Ni1 O6 Sr1 Te1 (P312, no. 149) (under biaxial strain of +3.6% in the (0001) plane, other dimensions fixed) was studied in DFT (r2SCAN), where its lowest optical-branch frequency at the BZ center (negative for an imaginary mode) equals 108.9 cm⁻¹, its orientationally averaged electronic relative permittivity ε<sub>r</sub>,∞ equals 4.971 and its mean long-wavelength refractive index equals 2.230.
Cd5Se4Te (C2/m) was studied in PET-OMAD-S (machine-learned potential), where its lowest optical-branch frequency at the BZ center (negative for an imaginary mode) equals 43.93 cm⁻¹.
Within PET-OMat-S (machine-learned potential), Cd2 Mg1 S2 Te1 (P3m1, no. 156) is found to have a lowest optical-branch frequency at the BZ center (negative for an imaginary mode) of 33.74 cm⁻¹, a mean phonon thermal conductivity κ<sub>ph</sub> at a temperature of 300 K of 4.615 W/m·K, a κ<sub>L</sub> (⊥ c, 300 K) of 5.540 W/m·K, a c-axis component of the lattice thermal conductivity tensor at 300 K of 2.764 W/m·K and an average lattice thermal conductivity of the isotopically pure crystal at 300 K of 4.732 W/m·K.
BSi2As (I-42d) (at 4.5 GPa) was studied in DFT (LDA), where its lowest optical-branch frequency at the BZ center (negative for an imaginary mode) equals 143.2 cm⁻¹.
Li5 Pt1 (P-62m, no. 189) was studied in DFT-PBEsol, where its lowest optical-branch frequency at the BZ center (negative for an imaginary mode) equals 131.7 cm⁻¹.
Al1 In1 Sc4 (P-6m2, no. 187) (+3% shear deformation between [0001] and [1-100]) was studied in DFT (r2SCAN), where its lowest optical-branch frequency at the BZ center (negative for an imaginary mode) equals 80.53 cm⁻¹.
Au1 C2 Ga1 Ti4 (P-6m2, no. 187) was studied in SevenNet-0 (machine-learned potential), where its lowest optical-branch frequency at the BZ center (negative for an imaginary mode) equals 59.68 cm⁻¹.
Lu1 Pd2 Sn1 (Fm-3m, no. 225) (+2.25% shear deformation between [001] and [110]) was studied in optPBE-vdW, where its lowest optical-branch frequency at the BZ center (negative for an imaginary mode) equals 71.49 cm⁻¹.
Within DFT-PBEsol, Au1 Cl2 Cs4 H1 (P2/m, no. 10) is found to have a lowest optical-branch frequency at the BZ center (negative for an imaginary mode) of 23.87 cm⁻¹, an orientationally averaged electronic relative permittivity ε<sub>r</sub>,∞ of 2.980 and a mean long-wavelength refractive index of 1.726.
Cu2 S2 Si1 Te1 (Imm2, no. 44) (at 4 GPa) was studied in DFT-PBEsol, where its lowest optical-branch frequency at the BZ center (negative for an imaginary mode) equals 64.41 cm⁻¹.
Hg1 Mg5 S4 Te2 (R3, no. 146) was studied in hybrid DFT (HSE06), where its lowest optical-branch frequency at the BZ center (negative for an imaginary mode) equals 42.51 cm⁻¹.
Ag1 Au1 Pd1 Zr1 (Pmmm, no. 47) was studied in DFT-PBEsol, where its lowest optical-branch frequency at the BZ center (negative for an imaginary mode) equals -55.14 cm⁻¹.
chalcopyrite CdSnSb<sub>2</sub> (-1.2% isotropic strain within the (100) plane) was studied in DFT-PBEsol, where its lowest optical-branch frequency at the BZ center (negative for an imaginary mode) equals 28.65 cm⁻¹.
Within PET-OMAD-S (machine-learned potential), TaTiMoP3 (R3) is found to have a lowest optical-branch frequency at the BZ center (negative for an imaginary mode) of 168.5 cm⁻¹.
Within DFT-PBEsol, Al2 As3 Ga3 P2 (Cm, no. 8) (+0.75% shear deformation between [001] and [010]) is found to have a lowest optical-branch frequency at the BZ center (negative for an imaginary mode) of 68.55 cm⁻¹.
Within hybrid DFT (HSE06), palladium monogermanide (P2<sub>1</sub>3, no. 198) (constrained to the NiGe lattice) is found to have a lowest optical-branch frequency at the BZ center (negative for an imaginary mode) of 81.49 cm⁻¹.